{"compound": "fluorinated w-ZnO(0001) bearing 5.6 bridging F per nm²", "system": "etch step *ZnF + *O + HF(g) + HF(g) → *ZnF-F + *O-H + HF(g), where F is shared with Zn and Zn (HF splitting its H-F bond over ZnF and O, with a second HF as the proton's relay), initial-state bond distances from one O at the site to Zn: 1.95, 2.01, 2.04 and 2.05 Å, surface cell of 1.08 nm²", "method": "r2SCAN+rVV10", "remark": "the polar slab has an unscreened field", "calculated gap of the thin slab with its surface states (before the step) [eV]": 1.59, "calculated gap of the thin slab with its surface states (after the step, with any gaseous product gone) [eV]": 1.63}
{"compound": "hydroxylated α-Al2O3(0001) surface bearing 15.3 bridging OH per nm²", "system": "reaction O-H* + Si3H8 → O-SiH2(SiH3)* + SiH4 (first ligand exchange), in-plane supercell area of 1.37 nm²", "method": "HSE06-D3(BJ)//r2SCAN+rVV10", "calculated gap of the thin slab with its surface states (before the step) [eV]": 5.65, "highest occupied level of the slab (before the step, relative to vacuum) [eV]": -6.32, "lowest unoccupied level of the slab (before the step, relative to vacuum) [eV]": -0.67, "calculated gap of the thin slab with its surface states (after the step, with any gaseous product gone) [eV]": 5.18, "highest occupied level of the slab (after the step, with any gaseous product gone, relative to vacuum) [eV]": -6.04, "lowest unoccupied level of the slab (after the step, with any gaseous product gone, relative to vacuum) [eV]": -0.86}
{"compound": "slab of GaN(10-10) with one NH2 adsorbed at each top-layer Ga site and one H at each top-layer N site", "system": "etch step *Ga + *NH2 + HF(g) + HF(g) → *Ga-F + HF(g) + NH3(g) (HF turning NH2 into NH3, with a second HF as the proton's relay), simulation cell of 0.99 nm²", "method": "HSE06-D3(BJ)//r2SCAN+rVV10", "remark": "the saddle covers only a later part of the step; the saddle covers only part of the step", "calculated gap of the thin slab with its surface states (at the transition state) [eV]": 3.56}
{"compound": "H-terminated Si(110) (one H per surface Si atom)", "system": "etch step (*Si)(*SiH)SiBr2 → the surface without it + SiBr2(g) (SiBr2 leaving; once the site has reacted with 1 HBr), simulation cell of 1.25 nm²", "method": "HSE06-D3(BJ)//r2SCAN+rVV10", "remark": "its k-points omit Γ, so the gap may be too wide", "calculated gap of the thin slab with its surface states (before the step) [eV]": 2.43, "highest occupied level of the slab (before the step, relative to vacuum) [eV]": -5.83, "lowest unoccupied level of the slab (before the step, relative to vacuum) [eV]": -3.40, "calculated gap of the thin slab with its surface states (after the step, with any gaseous product gone) [eV]": 2.29, "highest occupied level of the slab (after the step, with any gaseous product gone, relative to vacuum) [eV]": -5.56, "lowest unoccupied level of the slab (after the step, with any gaseous product gone, relative to vacuum) [eV]": -3.27}
{"compound": "NH2/NH-terminated β-Si3N4(0001) (6.0 and 6.0 nm⁻², respectively)", "system": "reaction N-H* + Ta(NtBu)(NEt2)3 → N-Ta(NHtBu)(NEt2)3* (addition across a double bond), in-plane supercell area of 1.50 nm²", "method": "HSE06-D3(BJ)//r2SCAN+rVV10", "calculated gap of the thin slab with its surface states (before the step) [eV]": 4.14, "highest occupied level of the slab (before the step, relative to vacuum) [eV]": -4.86, "lowest unoccupied level of the slab (before the step, relative to vacuum) [eV]": -0.73, "calculated gap of the thin slab with its surface states (at the transition state) [eV]": 3.27, "calculated gap of the thin slab with its surface states (with the products adsorbed) [eV]": 3.93}
{"compound": "(101) surface of α-cristobalite SiO2 with 4.9 Q³ silanols per nm²", "system": "reaction O-AlEt2* + H2O2 → O-AlEt(OOH)* + C2H6 (co-reactant's ligand exchange; following O-H* + AlEt3 → O-AlEt2* + C2H6; the grafted Al is bonded to one O and one OH of the surface), in-plane supercell area of 1.63 nm²", "method": "HSE06-D3(BJ)//r2SCAN+rVV10", "calculated gap of the thin slab with its surface states (before the step) [eV]": 5.11, "highest occupied level of the slab (before the step, relative to vacuum) [eV]": -6.53, "lowest unoccupied level of the slab (before the step, relative to vacuum) [eV]": -1.42, "calculated gap of the thin slab with its surface states (at the transition state) [eV]": 5.97, "calculated gap of the thin slab with its surface states (after the step, with any gaseous product gone) [eV]": 5.74, "highest occupied level of the slab (after the step, with any gaseous product gone, relative to vacuum) [eV]": -7.69}
{"compound": "clean (110)-oriented AlAs surface", "system": "reaction Si2H6(g) → SiH3* + SiH3* (dissociative adsorption; SiH3 goes to the Al atom and SiH3 to the As atom) at two bonded surface atoms (bare Al and bare As), in-plane supercell area of 1.36 nm²", "method": "HSE06-D3(BJ)//r2SCAN+rVV10", "remark": "its k-points omit Γ, so the gap may be too wide", "calculated gap of the thin slab with its surface states (before the step) [eV]": 2.20, "highest occupied level of the slab (before the step, relative to vacuum) [eV]": -6.00, "lowest unoccupied level of the slab (before the step, relative to vacuum) [eV]": -3.81, "calculated gap of the thin slab with its surface states (at the transition state) [eV]": 1.84, "calculated gap of the thin slab with its surface states (with the products adsorbed) [eV]": 2.29}
{"compound": "pristine rutile SnO2(110)", "system": "etch step CCl4(g) → CCl3 (near the surface, with no covalent bond to it) + Cl (on 1 Sn), where the CCl3 is held as a cation (CCl4 breaking its C-Cl bond), simulation cell of 1.29 nm²", "method": "HSE06-D3(BJ)//r2SCAN+rVV10", "remark": "sensitive to the slab's thickness", "calculated gap of the thin slab with its surface states (before the step) [eV]": 2.37, "highest occupied level of the slab (before the step, relative to vacuum) [eV]": -8.66, "lowest unoccupied level of the slab (before the step, relative to vacuum) [eV]": -6.29, "calculated gap of the thin slab with its surface states (at the transition state) [eV]": 2.10}
{"compound": "Si0.5Ge0.5(100)-(2×1), with one Cl on each dimer atom", "system": "etch step (*Ge)(*Si)GeCl2 + HCl(g) → (*Ge)GeCl3 + *SiH (HCl breaking the Ge-Si back bond; once the site has reacted with 1 HCl), at the Ge that starts bonded to Cl at 2.17, Cl at 2.18, Si at 2.41 and Ge at 2.45 Å, whose 2.41 Å bond breaks, 1.22 nm² cell", "method": "r2SCAN+rVV10", "remark": "includes the strain of a crowded layer; its k-points omit Γ, so the gap may be too wide; one random arrangement of the alloy", "calculated gap of the thin slab with its surface states (before the step) [eV]": 1.52, "calculated gap of the thin slab with its surface states (at the transition state) [eV]": 0.76, "calculated gap of the thin slab with its surface states (with the products adsorbed) [eV]": 1.67}
{"compound": "β-Ga2O3(010) hydroxylated to 5.8 terminal OH and 5.8 bridging OH per nm²", "system": "etch step *Ga + *OH + HF(g) + H2O(g) → *Ga-F + H2O(g) + H2O(g) (HF turning OH into H2O, with H2O as the proton's relay), simulation cell of 1.37 nm²", "method": "r2SCAN+rVV10", "calculated gap of the thin slab with its surface states (before the step) [eV]": 3.40, "calculated gap of the thin slab with its surface states (after the step, with any gaseous product gone) [eV]": 3.30}
{"compound": "bare GaAs(110)", "system": "etch step *GaBr + Br2(g) → *GaBr-Br + Br (on 1 As), where Br is shared with Ga (Br2 splitting its Br-Br bond; once the site has reacted with 1 Br2), 1.35 nm² cell", "method": "HSE06-D3(BJ)//r2SCAN+rVV10", "remark": "its k-points omit Γ, so the gap may be too wide; the molecule first splits at other atoms; the saddle covers only a later part of the step", "calculated gap of the thin slab with its surface states (at the transition state) [eV]": 1.90}